At the r2SCAN+rVV10 level, the reaction Al-O + NH3 → Al-NH2 + H-O of one molecule with one Al-O bond in amorphous Al2SiO5 (at one 1.72 Å bond picked for a low transition state and for a low product, with the attacked Al bonded to 4 O, and the leaving O to 2 Al at an angle of 169° to the bond) (remark: a learned potential made the glass; other bonds change too) shows a change in zero-point energy on forming the prereaction complex from the gas-phase molecule and the empty glass of 0.15 eV. At the r2SCAN+rVV10//rev-vdW-DF2 level, SiH4 adsorbed on Si-terminated MnP-type RhSi(011) (axes b < a < c) precovered with 4.4 PF3 per nm² (periodic surface cell of 1.58 square nanometres) (remark: the same calculation in rev-vdW-DF2 missed its lab check on clean surfaces; an adsorbed state may be short-lived; it may split as it lands; it binds differently on the clean surface) shows an adsorption energy penalty vs. the clean surface (positive = weaker binding) of 0.25 eV. According to r2SCAN, the (C_N–C_N) defect complex in AlN (most stable geometry for each charge state) (remark: not checked against measurements) has a lowest of the three principal elastic dipole components, charge -1, Fermi level pinned to the VBM (positive = lattice dilation) of -0.5 eV, a median eigenvalue of Pij for q = -1 and EF = Ev (positive = lattice expansion) of 16.2 eV and a highest principal component of the elastic dipole tensor, P_max (charge state -1, Fermi level at the valence band maximum, positive for expansion of the host) of 16.4 eV. At the G0W0@r2SCAN + r2SCAN+rVV10 relaxation energies level, the Sn_Te defect in ordered Mg0.75Cd0.25Te in P-43m (ordered alloy) (remark: spin-orbit coupling matters here, and is left out; an unsure finite-size correction; the host's gap may be too narrow; not converged with the cell's size; not checked against measurements) shows a (2+/4+) thermodynamic transition level above the valence band edge of 0.63 eV. According to DD-PBE0 on HSE06 geometries, the (F_O–V_O) defect complex in hafnon (HfSiO4) (charge 0, spin 1/2, about Cs symmetry, nucleus: Si with 2 O at 1.69 Å, with the most spin) (remark: this charge is never the stable one; the isotropic part lacks core polarization) has an A_iso(²⁹Si) of -17.9 MHz and a ²⁹Si anisotropic HFCC A_aniso (A∥ = A_iso + 2A_aniso) of -58.8 MHz. According to ωB97M-V//r2SCAN+rVV10, the ligand transfer O* + SOF2 → O-SOF* + F*, which hands F to a top In atom (originally bonded to 5 O) on bare bixbyite In2O3(111) (1.78 nm² cell) (remark: not checked against measurements; a halogen has also taken the site of a surface O) has a reaction energy relative to the separated reactants, at the most favorable site found of -2.31 eV. At the HSE06 ΔSCF on r2SCAN+rVV10 geometries level, a Mo atom (in C8H24MoN4; bonded to 4 N, and to 2 O of the surface) of reacted Mo(NMe2)4 (inserted into a surface Si-O bond) on amorphous SiO2 with 4.1 F per nm² (coverage 0.69 per nm²) (remark: not checked against measurements; one small patch, and a learned potential made the glass; the surface is metastable, as it has a lower form; other products may be lower; less sure for a transition metal in a compound) shows a core-level Mo 3d5/2 binding-energy shift (relative to Mo bonded to 4 N in gaseous Mo(NMe2)4) of 0.64 eV. At the HSE06 level, As on Si's site next to vanadium (V, which isn't a vacancy) on Si's site in 4H-SiC in P63mc (4H polytype, charge 0, spin 1, on the hexagonal site of Si and the quasi-cubic site of Si, about Cs symmetry, nucleus: Si with 4 C at 1.83 to 1.91 Å, 3.1 Å from the atom with the most spin, mean of 2 alike) (remark: the isotropic part lacks core polarization) shows a ²⁹Si HFC Axx (principal value of smallest magnitude) of -12.7 MHz, a middle principal silicon-29 HFC value by magnitude of -12.8 MHz and a ²⁹Si A-tensor eigenvalue of greatest magnitude of -15.5 MHz. At the LDA + Landauer transport level, fcc Rh(111) leads across roughly 10 Å of liquid-quenched Ti2ON (lowest-E of 3 small samples, bottom → top, close-packed rows ∥, leads aligned) (remark: the same calculation in r2SCAN missed its lab check on sharp joins of pure metals; a learned potential made the glass; its magnetic state is unsure) shows a spin-up channel area-specific resistance of 9.36 fΩ m² and a spin-down specific resistance of 9.36 fΩ m². According to LAK with a full core hole on r2SCAN geometries, an O atom (neighbours Ga at 1.84 Å (which has 4 O), Ga at 1.89 Å (5 O), Ga at 2.22 Å (5 O); 3.43 Å from the defect) at an O vacancy (charge 0; the missing O was bonded to 3 Ga; nearest metals Ga at 1.5 Å, Ga at 1.6 Å, Ga at 2.6 Å, Ga at 3.5 Å and Zn at 3.5 Å) in amorphous In-Ga-Zn oxide (In:Ga:Zn = 1:4:1) (1 eV broadening, energy scale calibrated to ZnO's measured peak) (remark: not checked against measurements; a learned potential made the glass) has an O K-edge XAS peak cross-section (1st of 4 peaks) of 0.92 Mb, an O K-edge XANES peak height (absolute cross section, 2nd of 4 peaks) of 0.83 Mb, an oxygen K-edge X-ray absorption cross section at peak 3 of 4 of 0.81 Mb and a peak absorption cross section σ_peak at the oxygen K edge (4th peak out of 4) of 0.39 Mb. At the r2SCAN+rVV10 level, an O atom (in C4H11O3Si; bonded to H and Si) of the adsorbed product of the step O-Si(OEt)3* + H2O → O-Si(OH)(OEt)2* + EtOH (earlier: Si(OEt)4 binds at O-H and loses OEt as EtOH) on surface-hydroxylated m-HfO2(-111) (2.3 OH_t and 2.3 OH_br per nm²) (adsorbed at an areal density of 0.76/nm²) (remark: the product may have lower forms) shows an internuclear distance of the oxygen-hydrogen bond of 0.96 angstrom, an internuclear distance of the oxygen-silicon bond of 1.68 angstrom and a height above the topmost non-hydrogen atom of the adsorbate-free surface of 2.1 angstrom. According to TASK on r2SCAN geometries, Al-site-doped AlSb (F-43m) with 5.4×10²⁰ Mg atoms per cm³ (3.12% of that sublattice) (without spin-orbit coupling, r2SCAN+rVV10 cell size and shape kept as before doping, periodically spaced neutral dopants) (remark: not checked against measurements) has an EV(doped) − EV(undoped) with the host cores aligned of 0.068 eV, a retained spectral weight at the valence band maximum (VBM) of 96 %, a magnesium character of the valence band edge of 0.4 %, an energy shift of the bottom of the conduction band on doping, with the cores of the host atoms lined up of 0.046 eV, a spectral weight retained by the conduction band edge of 98 % and a Mg contribution to the conduction band minimum of 0.2 %.